DFT results

Crystal  Symmetry  Method  B0 [GPa]
La2Ni2Ag3  C2/m  r2SCAN  77